Mg$_6$PtGa$_2$ (P-62m) / PET-OMat-S (machine-learned potential) / c$_{44}$: 26.10 GPa / Poisson's ratio (Hill): 0.271 / polycrystalline longitudinal sound velocity: 4.512 km s⁻¹ / transverse sound velocity v$_t$ of the polycrystalline aggregate: 2.530 km s⁻¹ / Θ$_D$ (elastic): 311.3 K
Sr2AgGa4Ge3 (C222), Si substituting for Ge (4-fold site), 1 in 9 / r²SCAN / ΔE$_{sub}$: 0.33 eV
VPt3S3Se5 (Cm), sheet, 1 layer / HSE06+D3(BJ) (remark: doubtful: this k-mesh is coarse for a metal) / electron affinity χ: 4.96 eV
BaSc2ZrO6 (Pmn21), Y substituting for Ba, 1 in 4 / GGA-PBEsol / ΔE$_{sub}$: 0.21 eV
(110) Mg$_2$Zr$_2$Ti surface (I4/mmm), 6.4-Å-thick slab / r2SCAN+D3(BJ)-ATM / DOS near E$_F$ (about ±0.2 eV): 1.256 states/eV per atom
La2CrAl3 (P63/mmc), W substituting for Cr, 1 in 6 / vdW-DF2 / DOS near E$_F$ (about ±0.4 eV): 0.729 states/eV per atom / spin polarisation near the Fermi level: -12.81 % / total spin magnetic moment of the cell: 12.47 μB / largest local spin magnetic moment μ$_{spin}$: 2.787 μB
Pd$_5$CuSe$_8$ (I-4m2), V$_\text{Se}^{×}$ (next to 4 Pd), 28-atom supercell / r²SCAN / mean radial displacement of the defect's first coordination shell (positive outward): 0.093 angstrom / maximum atomic displacement in the host lattice: 0.380 angstrom
GeSiC (I41md), (110) surface, 7.1 Å film / r2SCAN+SOC (remark: doubtful: it includes the strain energy of another functional's geometry) / E$_{surf}$: 1.34 J/m²
GaBP$_2$ (Pmc2$_1$), Ga$_\text{i}^{×}$, 32-atom supercell / MS1 / total spin magnetic moment of the cell: 1 μB / largest local spin magnetic moment μ$_{spin}$: 0.204 μB
Hf3Zr2WSi6C12 (P31m) / GGA-PBEsol / atomic volume: 12.8 Å3/atom
(001) Ba$_2$CoN$_2$ surface (I4/mmm), 12.7-Å-thick slab / GGA-PBEsol / DOS near E$_F$ (about ±0.2 eV): 0.540 states/eV per atom / spin polarisation near the Fermi level: 89.17 % / largest local spin magnetic moment μ$_{spin}$: 0.793 μB / magnetocrystalline anisotropy K per atom (K > 0 for an easy axis): 0.006 meV atom⁻¹ / magnetocrystalline anisotropy energy per unit film area (positive for an easy axis): 0.059 mJ/m² / μ$_{orb}$ of the most magnetic element: -0.006 μB
2H-tungsten(IV) telluride, Ti$_\text{W}$, 25% Ti-doped / HSE / theoretical HOMO-LUMO energy gap ΔE$_{HL}$: 0.118 eV
Cd$_2$Zn$_2$Se$_3$Te (Pm), I$_\text{Se}$ (site 5 of 6), 1 in every 12 substituted / HSE / theoretical largest spacing between adjacent energy levels near the Fermi level: 1.359 eV / theoretical HOMO-LUMO energy gap ΔE$_{HL}$: 0.000 eV
AlNb$_2$C (Cm) / r2SCAN+SOC / atomic volume: 14.6 Å3/atom
VTaC$_2$, thin film exposing the (100) face, ~13 Å thick, outermost V replaced by W / GGA-PBEsol / mean nearest-neighbor separation: 2.082 angstrom / distance between the outermost atomic planes: 11.11 angstrom / nearest-neighbour distance from a substitution site to the rest of the slab: 1.978 angstrom
Cr$_3$Se$_4$ (P-1), Ti$_\text{Cr}$ (site 1 of 2), 1 in every 12 substituted / HSE (remark: doubtful: it includes the strain energy of another functional's geometry) / ΔE$_{sub}$: -0.89 eV
Sr$_3$Ca$_3$As$_4$P$_2$ (P-62m), Ca$_\text{Sr}^{×}$, relative to the pure elements, supercell of 36 atoms / GGA-PBEsol / defect formation enthalpy ΔH$_f$: -0.03 eV
Ti6TaMoCu4 (I4/mmm) / vdW-DF3-opt2 / DOS near E$_F$ (about ±0.4 eV): 1.243 states/eV per atom
CsGeBrI$_2$ (P1), I$_\text{Ge}^{×}$, 30-atom supercell / r²SCAN (remark: doubtful) / total spin magnetic moment of the cell: 0.252 μB / largest local spin magnetic moment μ$_{spin}$: 0.063 μB
c-trihafnium tetranitride, Ni$_\text{Hf}$, 1 in every 12 substituted / r2SCAN+rVV10 / ΔE$_{sub}$: 7.37 eV
Hf$_2$ZrCoCu$_2$Al$_3$ (Amm2) / r2SCAN+rVV10 / DOS near E$_F$ (about ±0.2 eV): 0.645 states/eV per atom
(010) CsNa$_2$F$_3$ surface (Immm), 11.4-Å-thick slab / r2SCAN+SOC / electron affinity χ: 0.55 eV
Zn6S3Se2Te (P3m1), neutral O interstitial, 36-atom cell / r2SCAN+D3(BJ) / theoretical largest spacing between adjacent energy levels near the Fermi level: 1.202 eV / theoretical HOMO-LUMO energy gap ΔE$_{HL}$: 1.202 eV
Ba2ZnPAs (P21/m) / HSE / theoretical VBM–CBM gap: 1.02 eV
Mo$_2$InGaO$_8$ (C2) / r²SCAN / average bond length from In to its 8 closest atoms: 2.324 angstrom / average bond length from Ga to its 8 closest atoms: 2.252 angstrom
wurtzite-stannite copper cadmium germanium sulfide, Hg$_\text{Cd}$, 1 in every 4 substituted / r²SCAN / ΔE$_{sub}$: 1.16 eV
(001) LiInSi$_2$O$_6$ surface (C2/c), 5.1-Å-thick slab / r2SCAN+D4 / IP: 6.23 eV
Sn$_3$Ge$_2$Se$_{10}$ (P-3m1), Ge$_\text{Se}^{×}$ (site 1 of 5), 45-atom supercell / DFT-LDA / DOS near E$_F$ (about ±0.4 eV): 0.453 states/eV per atom
YZr$_2$Co$_9$ (R3m), Y$_\text{Co}^{×}$ (site 5 of 5), relative to the pure elements, supercell of 36 atoms / GGA-PBEsol / defect formation enthalpy ΔH$_f$: 2.24 eV
(110) ThNiPb surface (F-43m), 11.6-Å-thick slab / GGA-PBEsol / theoretical VBM–CBM gap: 0.00 eV
Sc3Hf5N8 (R-3m), neutral Sc vacancy, 32-atom cell / HISS / DOS near E$_F$ (about ±0.4 eV): 0.160 states/eV per atom
(11-20) Ti$_2$AgCu$_3$ surface (P3m1), 5.4-Å-thick slab / r²SCAN / vacuum work function: 3.61 eV